Compound  Case  Functional  Remark  Result
loss of Cl⁻ from TiCl<sub>3</sub>(OH) on gas-phase electron attachment to leave neutral TiCl<sub>2</sub>(OH)  -  r²SCAN-D4//ωB97X-D3(BJ)  not checked against measurements  thermochemical threshold E<sub>th</sub>(0 K) 0.66 eV
freestanding ZrO<sub>2</sub> membrane with (011) faces and 4 cation layers, derived from the polar oIII polymorph (Pca2_1)  polar axis ∥ c, 1×2 cell (76 Å²), 1 O²⁻ per cell adsorbed on the (+) face and as many removed from the (−) face, signs from as-cut P  one-shot HSE06 on r²SCAN+rVV10 orbitals and geometries  not checked against measurements  E<sub>rel</sub> of the parent crystal (reference: bulk monoclinic P21/c) 62.4 meV per cation
CHFCN⁺ + H + 2e⁻ channel in electron ionization of gaseous CH<sub>2</sub>FCN  parent molecule: fluoroacetonitrile  r²SCAN-D4//ωB97X-D3(BJ)  -  thermochemical threshold E<sub>th</sub>(0 K) 13.56 eV
an O vacancy with added 2 F near the interface of amorphous HfO2 on amorphous In2O3  0.6 Å into the amorphous In2O3 from interface 1  HISS  one site in one model; a lower structure may be missing; not checked against measurements  energy required to remove 2 F as free atoms, with the charge staying at +2 6.37 eV; E<sub>b</sub> relative to 2 free F atoms (positive if bound), E<sub>F</sub> at the VBM of a-In<sub>2</sub>O<sub>3</sub> 6.37 eV; binding energy of 2 F relative to free atoms (positive = bound), with the Fermi level at midgap of amorphous In<sub>2</sub>O<sub>3</sub> 6.65 eV
S at the Σ13 (320)[001] symmetric tilt grain boundary in fcc Cu  1.45 solute atoms per nm²  DFT-PBEsol  the same calculation in r2SCAN missed its lab check  min. E<sub>seg</sub>, E(most stable segregation site) − E(most stable site in bulk Cu) -0.84 eV
gas-phase ion-pair dissociation e⁻ + IrCl2Br2 → IrCl2Br⁺ + Br⁻ + e⁻  -  PBE0-D3(BJ)//ωB97X-D3(BJ)  not checked against measurements; a ground state's spin is unsure  thermochemical threshold E<sub>th</sub>(0 K) 7.89 eV
CH<sub>3</sub>CH<sub>2</sub>CH<sub>3</sub>_ads → CH<sub>3</sub>CH<sub>2</sub>CH<sub>2</sub>_ads + H_ads on aluminum-terminated Al<sub>3</sub>Ta(110)  -  optB88-vdW//rev-vdW-DF2  not checked against measurements  ΔE of reaction with adsorbates at infinite separation 0.53 eV
OH⁻-induced Si–N scission of Si(OSiH<sub>3</sub>)(NH<sub>2</sub>)<sub>2</sub>-NHSiH<sub>3</sub> (SiON cluster model) in water  3 added explicit waters, c(etchant) = 1 mol/L, associative path instead of the lowest path located  LC-ωPBE-D3(BJ)/SMD//B3LYP-D4  this method missed its lab check; ωB97M-V's Si-N barriers are far below those from measured etch rates  Gibbs free energy of activation ΔG‡ at 25 °C for the greatest climb from the reactants or any previously reached minimum 61.7 kJ/mol
polar orthorhombic (Pca21) HfO2  (111) film at -3% biaxial strain, uniform polarization reversal through the tetragonal structure  DFT (r2SCAN)  the same calculation in r2SCAN+rVV10 missed its lab check; the tetragonal structure is distorted; real films switch at far lower fields  E<sub>c</sub> (intrinsic, max. path slope, forward) 14.7 MV/cm; intrinsic coercive field from max. dE/dP along the path, backward switching 14.7 MV/cm
amorphous SiO<sub>2</sub> surface with OH at an areal density of 4.1 nm⁻²  Hf atom (in C8H20HfO4; bonded to 4 O, and to O of the surface) of reacted Hf(OEt)4 (split into C6H15HfO3 (on O) and C2H5O (on Si)), coverage = 0.34/nm2  r²SCAN ΔSCF on r²SCAN+rVV10 geometries  its lab check passed, but had no case like this; one small patch, and a learned potential made the glass; the surface is metastable, as it has a lower form; its calibration, in a metal, may not carry over; other products may be lower; less sure for a transition metal in a compound  E<sub>B</sub>(Hf 4f7/2) (adsorbate-free surface E<sub>vac</sub> = 0, calibrated to one experimental line) 21.25 eV
trigonally bonded (sp²) a-BN  one Xe atom  transition-state theory on rev-vdW-DF2 on r²SCAN+rVV10 geometries  not checked against measurements; the glass is a bond-switching model; uncertain by an order of magnitude or more; a real film may be far more permeable  log10 P (P in mol m⁻¹ s⁻¹ Pa⁻¹, dilute gas, 25 °C, median of 5 cells) -92.8; log10 P (P in mol m⁻¹ s⁻¹ Pa⁻¹, dilute gas, 200 °C, median of 5 cells) -63.8; log10 P (P in mol m⁻¹ s⁻¹ Pa⁻¹, dilute gas, 400 °C, median of 5 cells) -49.1
CH3C(CH2)CH3 adsorbed on Ru(10-15)  -  rev-vdW-DF2  this method missed its lab check  energy of adsorption (negative = exothermic) -1.80 eV; formation energy with CH<sub>4</sub>(g) and H<sub>2</sub>(g) as reference states 1.50 eV
amorphous Al<sub>2</sub>O<sub>3</sub> capped with amorphous HfO<sub>2</sub>  Hf atom (bonded to 6 O at 1.98 to 2.22 Å; 2.3 Å from the defect's centre; 3.7 Å into the amorphous HfO2 from the interface) at an O vacancy (charge +2; 4.1 Å into the amorphous HfO2 from the interface) in a stack  r²SCAN ΔSCF on HSE06 geometries  atoms' shifts narrowly missed their lab check; one small model of the interface; the frozen core made Hf's shifts 21% too large in test molecules  Hf 4f XPS peak shift toward higher binding energy from the average position inside the amorphous HfO<sub>2</sub> before the defect is introduced 0.54 eV
amorphous Si3N4 with 4.3 NH2 and 4.3 NH per nm²  MoCl5 adsorbed on a full inhibitor layer of dichlorodimethylsilane (bound by SiMe2Cl2 + H* → SiC2H6Cl* + HCl; 2.6 per nm²), less one molecule per cell,, 1.16 nm² cell, gas at 10 Pa  transition-state theory on r²SCAN+rVV10  not checked against measurements; one patch of a glass that a learned potential made; the slab has a lower form; with estimated vibrations  lg θ<sub>eq</sub> for molecular adsorption at 400 °C, with no reactions considered -6.1
amorphous InGaZnO4 of low density (5.24 g/cm³)  O atom (neighbours Zn at 1.91 Å (which has 3 O), In at 2.06 Å (4 O), In at 2.29 Å (6 O); 1.98 Å from the defect) with the most spin in its sphere at an O vacancy holding one H (charge 0; as H on metal; the missing O was bonded to 1 In and 2 Zn; nearest metals Zn at 1.8 Å, In at 1.9 Å, Zn at 2.1 Å, Zn at 2.5 Å and Zn at 3.2 Å)  DFT (r2SCAN)  not checked against measurements; a learned potential made the glass; this form is never the stable one in HSE06  isotropic ¹⁷O hyperfine constant a<sub>iso</sub> -70.0 MHz; ¹⁷O HFC tensor principal value of least magnitude -46.0 MHz; intermediate-magnitude ¹⁷O A-tensor principal component -46.0 MHz; ¹⁷O hyperfine tensor eigenvalue of greatest magnitude -118 MHz
thermal MoSi<sub>2</sub> ALD on Si-terminated hexagonal MoSi<sub>2</sub>(10-11) using a MoF<sub>5</sub>/SiH<sub>4</sub> pulse sequence  doses: 10 Pa for 2 s then 100 Pa for 10 s, with 5 s purges  a mean-field microkinetic model on r²SCAN+rVV10//rev-vdW-DF2 (worse than guessing on published processes)  this model missed its lab check; some by-products' volatility is assumed; saturation is unsure, as dense layers rebuild the surface; self-limited growth, off the film's composition  net Mo growth per cycle at 100 °C 0.45 atoms/nm²; net Si growth per cycle at 100 °C 0.27 atoms/nm²